compound	symmetry	theory	result
F$_2$NaSe$_2$V	#4	r2SCAN	mean atoms-in-molecules (AIM) basin volume for Na 9.5 Å³; mean atoms-in-molecules (AIM) basin volume for V 9.1 Å³; mean atoms-in-molecules (AIM) basin volume for Se 31.7 Å³; mean atoms-in-molecules (AIM) basin volume for F 16.7 Å³
metanatrolite (Al$_2$Na$_2$O$_{10}$Si$_3$)	#5	r2SCAN	mean atoms-in-molecules (AIM) basin volume for Na 9.8 Å³; mean atoms-in-molecules (AIM) basin volume for Al 3.5 Å³; mean atoms-in-molecules (AIM) basin volume for Si 2.8 Å³; mean atoms-in-molecules (AIM) basin volume for O 17.7 Å³
C$_{20}$H$_{12}$CuN$_2$O$_4$	#15	r²SCAN+rVV10	mean atoms-in-molecules (AIM) basin volume for N 12.4 Å³; mean atoms-in-molecules (AIM) basin volume for H 6.1 Å³; mean atoms-in-molecules (AIM) basin volume for Cu 10.4 Å³; mean atoms-in-molecules (AIM) basin volume for C 10.3 Å³; mean atoms-in-molecules (AIM) basin volume for O 16.7 Å³
Ba4GeI4	C2/m	r²SCAN+rVV10	mean atoms-in-molecules (AIM) basin volume for Ba 31.2 Å³; mean atoms-in-molecules (AIM) basin volume for Ge 53.4 Å³; mean atoms-in-molecules (AIM) basin volume for I 58.0 Å³